Simulation summary

Compound & Case & Method & Remark & Gibbs energy of the Sn–O cleavage transition state (TS2) at 25 °C measured from the reactants at infinite separation [kJ/mol] \\
\hline
breaking of the Sn-O bond in a cluster model of SnO₂, Sn(OH)₃-OSn(OH)₃, on reaction with F⁻ in the aqueous phase & microsolvated by 6 extra waters, 1 mol/L etchant, metal binds the entering ligand first & ωB97M-V/SMD//B3LYP-D4 & this method missed its lab check; no saddle was found, so a constrained structure stands in for it; includes the metal's uptake of water; the metal may hold too few waters; forms with a further bridge, which can be much lower, were left out & -97.0 \\